Computed values

[r²SCAN] Zn5Al7 (011) (No. 25): specific surface energy = 0.8 J/m^2
[r²SCAN] Ba7Ir6O19 (No. 12): compression modulus = 113 GPa
[r²SCAN] Zr6PdZn (No. 139): ρ_calc = 7.14 g cm⁻³, E_compound − E_competing phases = 31 meV/atom, energy of cohesion = 5.20 eV per atom, total density of states (TDOS) at EF = 0.59 per eV per atom
[r2SCAN+rVV10] Hg2CdSe3 (010) (No. 9) (remark: perhaps lowered by a distortion): specific surface energy = 0.4 J/m^2